Simulation summary

When the removal of one surface atom as SiH4(g) on initially bare 4H-SiC(11$\bar{2}$0) slab + 29.8 H nm⁻² (1.07 nm^2 surface supercell) is calculated with r2SCAN+rVV10 (remark: not checked against measurements; a rebuilt layer, which a real surface needn't reach; an upper bound), the removal energy at the easiest site found, with any ligands taken from the surface is 2.41 eV.
We ran optB88-vdW//rev-vdW-DF2 on the reaction Ru(Me-amd)(CO)* → Ru(CO)* + Me-amd* on Ru(10-15) precovered with 11.8 O per nm² (1.35 nm² cell, Me-amd: N,N'-dimethylacetamidinate) (remark: the same calculation in rev-vdW-DF2 missed its lab check on clean surfaces' barriers; the saddle has no imaginary mode on a rigid slab; the search may have missed a lower arrangement of the layer; DFT didn't follow the whole path) and found that its intrinsic activation energy of the surface step, from the adsorbed reactant is 1.34 eV.
When interphase-boundary diffusion of H along coincidence-matched Cu(111)/β-Si$_{3}$N$_{4}$(0001) (9:1 lattice match, 0° rotation, strains of -0.3% and -0.3% in Si$_{3}$N$_{4}$) is calculated with PBEsol (remark: the same calculation in r2SCAN missed its lab check; an idealized interface), the energy penalty for substitutional occupancy by H relative to its most stable state there is 0.77 eV and the E(H_i) − E(most stable H state there) is 0.00 eV.
When an excess W atom in non-crystalline GeS$_{2}$ (E$_{F}$ − E$_{VBM}$ = E$_{g}$/2) is calculated with HSE06 on r2SCAN geometries (remark: not checked against measurements; a learned potential made the glass; no lower charge was tried; the guest binds to a flaw of the glass in some cells), the equilibrium charge state is 0.00 e.
When the reaction N-H* + SiH3(NiPr2) → N-SiH3* + HNiPr2 (first ligand exchange) on GaN(10$\bar{1}$0) surface with one NH$_{2}$ bonded to each topmost Ga atom and one H to each topmost N atom (slab area 0.99 nm² per cell) is calculated with RPBE//r2SCAN+rVV10 (remark: r2SCAN+rVV10 missed its lab check on barriers; a higher saddle may lie on the way), the E$_{act}$ (adsorbed reactants → TS) is 1.42 eV, the transition-state energy relative to the separated reactants is 1.79 eV, the transition-state energy relative to the adsorbed products is 1.29 eV and the overall ΔE‡ including the desorption step (greatest rise from any state to any that follows it) is 1.79 eV.
We ran r2SCAN on HSE06 geometries on a defect pair of a substitutional Lu impurity at the Hf site and a substitutional W impurity at the Hf site in monoclinic HfO$_{2}$ (charge 0, spin 1/2, about C1 symmetry, nucleus: O with 1 W at 2.12 Å and 3 Hf at 2.17 to 2.27 Å, 2.12 Å from the atom with the most spin) and found that its electric quadrupole interaction constant eQV_zz/h of O-17 is -2.26 MHz and its net unpaired spin inside the atomic Voronoi polyhedron is 0.039 electrons.
When bismuth solute at the Σ3[1$\bar{1}$0](112) symmetrical tilt grain boundary in body-centered cubic molybdenum (A = 0.73 nm² per solute) is calculated with RPBE (remark: the same calculation in r2SCAN missed its lab check), the impurity segregation energy from substitutional solution in bulk molybdenum, energetically most favourable site (negative if bound) is -0.45 eV.
When the reaction Hf* + F* + HI(g) → HfI* + HF(g) at a top Hf atom (originally bonded to 6 F) on amorphous-phase HfOF$_{2}$ (1.39 nm^2 surface supercell) is calculated with r2SCAN+rVV10 (remark: not checked against measurements; one site of one small amorphous model), the energy change on ligand uptake is 0.43 eV.
When the transition state of the gas-phase oxidative addition Cu(hfac) + N2H4 → Cu(hfac)(NH2)2 (singlet path; hfac: hexafluoroacetylacetonate) is calculated with ωB97X-D3(BJ) (remark: spin-contaminated), the length of the N-N bond being cleaved is 1.96 Å, the Mayer bond-order index for the dissociating N-N bond is 0.59 and the forming Cu–N bond length is 1.90 Å.
We ran RPBE//rev-vdW-DF2 on SiH$_{3}$CH$_{3}$* → SiH$_{2}$CH$_{3}$* + H* on Co/Si-terminated CoSi(100) with 0.6 iPr-dad per nm² (1.56 nm² cell, iPr-dad: 1,4-diisopropyl-1,4-diazabutadiene) and found that its E$_{a}$ of the reverse step, with the products adsorbed apart as the reference is 0.59 eV and its saddle-point energy with respect to the gaseous reactant is -0.15 eV.
We ran HSE06 on an In atom (bonded to 5 O at 2.11 to 2.20 Å; 5.0 Å from the defect's centre; 2.9 Å into the amorphous InGaZn4O7 from the interface) at an O vacancy with added 2 H (charge +4; 2.0 Å into the amorphous InGaZn4O7 from the interface) in a stack of amorphous InGaZn$_{4}$O$_{7}$ with an amorphous HfO$_{2}$ overlayer (remark: one small model of the interface; includes a wider rearrangement of the stack; the passivant doesn't stay bonded at the defect) and found that its q$_{IAO}$(In) in the ground state is 1.10 e.
We ran r2SCAN+rVV10 on r2SCAN geometries on an isolated Ni atom dissolved in low-density a-SiO$_{2}$ (0 charge state, average over supercells) (remark: not checked against measurements; the glass is a bond-switching model) and found that its diffusion barrier for 10 Å of travel starting at the global-minimum site is 1.36 eV.
When an O vacancy holding one H in amorphous In-Sn oxide (In:Sn = 9:1) is calculated with HSE06 (remark: a learned potential made the glass; not checked against measurements), the σ over sites of the H insertion energy per atom, from H$_{2}$ gas into the vacancy, empty charge state 0, filled charge state +1, E$_{F}$ = CBM is 0.29 eV and the σ over sites of the H insertion energy per atom, from H$_{2}$ gas into the vacancy, empty charge state +2, filled charge state +1, E$_{F}$ = CBM is 0.34 eV.
When a free-standing 1.17 nm thick (10-10) film of Pd$_{2}$Al$_{3}$ (P$\bar{3}$m1) (10-atomic-layer slab with two Al-terminated surfaces) is calculated with RPBE on rescaled r2SCAN geometries (remark: this method missed its lab check on elements' work functions), the work function is 3.95 eV.
When a defect pair of a substitutional In impurity at the Sn site and a substitutional Nb impurity at the Sn site in rutile SnO$_{2}$ (charge +1, spin 1/2, about Cs symmetry, nucleus: Nb with 6 O at 1.90 to 2.05 Å, part of the defect, 5.02 Å from the atom with the most spin) is calculated with r2SCAN on HSE06 geometries, the net unpaired spin inside the atomic Voronoi polyhedron is -0.001 electrons.
When cyclo[CH2CH2CH2CH2CHCH] adsorbed on Al/Ru-terminated RuAl(110) is calculated with RPBE//rev-vdW-DF2 (remark: the same calculation in rev-vdW-DF2 missed its lab check), the E$_{ads}$ (negative if bound) is -0.04 eV and the formation energy relative to CH$_{4}$(g) and H$_{2}$(g) is 5.98 eV.
When an O atom (bonded to 2 In and 1 Ga; 2.86 Å from the defect) at an O vacancy (charge +2; the missing O was bonded to 3 In; nearest metals In at 2.5 Å, In at 2.6 Å, In at 2.9 Å, Ga at 3.1 Å and In at 3.2 Å) in amorphous In-Ga-O with In:Ga = 3:1 is calculated with r2SCAN (remark: not checked against measurements; a learned potential made the glass; includes a lasting rearrangement of the glass; without the cell's charged background, about 0.2 eV higher per unit of positive charge; with the core hole its sign may differ), the ΔE$_{B}$(O 1s, initial state) with respect to the pristine-film O average is -0.15 eV and the O 1s binding energy shift without final-state effects, relative to the same atom in the absence of the defect is 0.20 eV.
We ran r2SCAN+rVV10 on rescaled rev-vdW-DF2 geometries on the Al/Ni-terminated NiAl(110) surface covered by a layer of F atoms (5.7 at./nm² of F) (remark: the same calculation in rev-vdW-DF2 missed its lab check on pure metals) and found that its per-F average adsorption energy relative to gaseous HF minus one-half gaseous H$_{2}$, negative if exothermic is -1.16 eV.
We ran optB88-vdW//rev-vdW-DF2 on the reaction Al(N(CH3)2)(Cp)* → Al(Cp)* + N(CH3)2* on Al/Cu-terminated η2-CuAl(001) (axes b < c < a) (remark: this method puts whole depositions too far uphill) and found that its reaction energy relative to isolated adsorbed species, without coadsorbate interactions is 0.59 eV.
When an ordered alloy with Pd on 1 of 16 W sites in W (Im-3m) (neutral W15Pd cell of symmetry Pm-3m, in tension along [100], other stresses relaxed) is calculated with r2SCAN, the true stress at 1% tensile strain is 3.48 GPa, the true stress at 2.5% tensile strain is 8.23 GPa, the true stress at 5% tensile strain is 15.0 GPa, the true stress at 7.5% tensile strain is 20.0 GPa, the true stress at 10% tensile strain is 22.7 GPa and the true stress at 12.5% tensile strain is 24.1 GPa.
We ran r2SCAN+rVV10 on rescaled r2SCAN geometries on B trapped at a vacancy of N in V$_{2}$N (P$\bar{3}$1m) (lowest in energy of the symmetry-distinct N sites) (remark: not checked against measurements; the lowest interstitial has a host atom off its site, which may take a high barrier to reach; in the undisturbed crystal it would dissolve less, bind to vacancies more strongly and perhaps move faster) and found that its log10 of the vacancy-to-host-atom ratio at which half of the boron is trapped at 100 °C is -28.7, its log10 of the vacancy-to-host-atom ratio at which half of the boron is trapped at 400 °C is -16.0 and its log10 of the vacancy-to-host-atom ratio at which half of the boron is trapped at 800 °C is -10.2.
We ran PBEsol ΔSCF on r2SCAN+rVV10 geometries on a C atom (in C10H31N5Ta; bonded to 3 H and N; one of 10 alike) of reacted Ta(NMe2)5 (turned into C10H31N5Ta (with H from the slab, on O)) on (101)-oriented α-cristobalite SiO$_{2}$ with a single-silanol surface concentration of 4.9 × 10¹⁴ cm⁻² (areal coverage of 0.61 per square nanometer) (remark: not checked against measurements; other products may be lower) and found that its C 1s XPS binding-energy shift relative to C bonded to 3 H and N in gas-phase pentakis(dimethylamino)tantalum is 0.18 eV.
We ran LAK on r2SCAN geometries on an O atom (bonded to 1 In, 2 Ga and 1 Zn; to 2 Ga and 1 Zn without the defect; 3.25 Å from the defect) at interstitial H (charge +1; as a hydroxyl; nearest metals Ga at 2.4 Å, Zn at 2.5 Å, Ga at 3.1 Å, Ga at 3.2 Å and Ga at 3.3 Å) in amorphous In-Ga-Zn-O (In:Ga:Zn = 1:4:1) (remark: such values missed their lab check; a learned potential made the glass; includes a lasting rearrangement of the glass; the sign means little, as η is near 1) and found that its ¹⁷O quadrupole coupling C_Q (eQV_zz/h) is -4.05 MHz.
When an In atom (bonded to 6 O; 3.69 Å from the defect) at two interstitial H from a split H2 (charge 0; as one H on metal and a hydroxyl; the metals nearest to either H are Zn at 1.7 Å, Zn at 1.8 Å, Zn at 2.2 Å, In at 2.6 Å and In at 2.8 Å) in amorphous In-Ga-Zn-O (In:Ga:Zn = 2:1:3) is calculated with r2SCAN (remark: such values missed their lab check, which had only other elements; a learned potential made the glass; the sign means little, as η is near 1), the ¹¹⁵In nuclear quadrupole coupling constant (C_Q) is 92 MHz and the EFG tensor asymmetry is 0.90.
When Se on P's site in zinc-blende GaP (F-43m) (in the growth that favours it most, with chemical potentials relative to the elements of -1.38 eV for Se and -1.05 eV for P) is calculated with r2SCAN with HSE06 band edges (remark: not checked against measurements), the formation energy in the +1 charge state with the Fermi level at the valence band maximum is -0.62 eV, the formation energy in the -1 charge state with the Fermi level at the valence band maximum is 3.91 eV and the defect formation energy at mid-gap is 0.50 eV.
We ran HSE06//r2SCAN+rVV10 on the removal of one surface atom as GaCl2(g) on Cl-covered GaAs(110) at a coverage of 13.3 Cl atoms/nm², starting from the clean surface (1.35 nm^2 surface supercell) (remark: not checked against measurements; a rebuilt layer, which a real surface needn't reach; an upper bound) and found that its removal energy at the easiest site found, with any ligands taken from the surface is 2.54 eV.
When Fe_ad on free-standing ML h-BN is calculated with dielectric-dependent range-separated hybrid r2SCAN (remark: the conduction band edge is a weakly bound state; such values missed their lab check), the (+/0) defect level below the bottom of the conduction band is 5.03 eV and the (0/-) defect level below the bottom of the conduction band is 1.22 eV.
We ran PBEsol ΔSCF on r2SCAN+rVV10 geometries on a C atom (bonded to 2 H, C and Zn, and to Zn of the surface) of intact adsorbed ZnEt2 on (0001) face of wurtzite-structure ZnO after hydroxylation, carrying 5.6 OH bridges per nm² (areal coverage of 0.92 per square nanometer) (remark: not checked against measurements; the slab has an unscreened polarization field; at best metastable, as a reacted form is lower; a bond of the surface opens) and found that its core-level binding-energy shift of C 1s with respect to C bonded to 2 H, C and Zn in ZnEt2 vapor is -1.85 eV.
When a shorted capacitor of polar (Pca21) Hf0.5Zr0.5O2 (111) between Pt(111) electrodes (6 cation planes thick, ordered alloy, fcc Pt strained to fit the film, abrupt single-domain model, polarization counted from cubic fluorite, with Ta in place of all the outermost cations and 1/2 O added for each outermost cation at its top interface, polarized toward the top interface, at the interface that the polarization points toward) is calculated with r2SCAN+rVV10 (remark: not checked against measurements; an electrode reconstructed; the film reconstructed here), the interfacial O–Pt contact density (O in the film, Pt in the electrode) is 6.6 per nm², the minimum O(film)–Pt(electrode) interatomic distance d$_{min}$ is 2.27 Å, the interatomic distance averaged over O(film)···Pt(electrode) contacts is 2.34 Å, the interfacial Ta–Pt contact density (Ta in the film, Pt in the electrode) is 13.3 per nm², the minimum Ta(film)–Pt(electrode) interatomic distance d$_{min}$ is 2.52 Å and the interatomic distance averaged over Ta(film)···Pt(electrode) contacts is 3.15 Å.
When an In atom (bonded to 6 O at 2.07 to 2.27 Å) in In$_{2}$O$_{3}$ (amorphous) (defect-free, melt-quenched sample 7) is calculated with HSE06 on r2SCAN geometries (remark: such values missed their lab check, which had only other elements; a learned potential made the glass), the ¹¹⁵In nuclear quadrupole coupling constant (C_Q) is 99 MHz.
When the gas-phase protolysis InCp + HCl → InCl + CpH is calculated with ωB97X-D3(BJ), the activation entropy at 298 K and 1 bar relative to the separated reactants on the singlet surface is -125.9 J/(mol K) and the ZPVE term in the enthalpy barrier for the singlet channel with respect to infinitely separated reactants is -2.5 kJ/mol.
We ran rev-vdW-DF2 on SiHI$_{2}$ adsorbed on Ru/Si-terminated CsCl-type RuSi(110) precovered with 14.4 F per nm² (cell cross-section 0.97 nm^2) (remark: the surface itself rearranges; the layer rearranges into a lower form than its reference; an adsorbed state may be short-lived; the layer has a lower arrangement that the search missed; the search may have missed a lower arrangement of the layer; may include a further rebuilding of the surface; the layer is metastable) and found that its closest I(ads)–Ru(surf) contact is 2.88 Å, its closest I(ads)–Si(surf) contact is 3.09 Å, its closest Si(ads)–Ru(surf) contact is 2.49 Å, its shortest adsorbate-surface Si-Si bond length is 2.76 Å, its d$_{max}$(I-Si) within the adsorbate is 2.55 Å and its d(Si–H) in the adsorbate is 1.48 Å.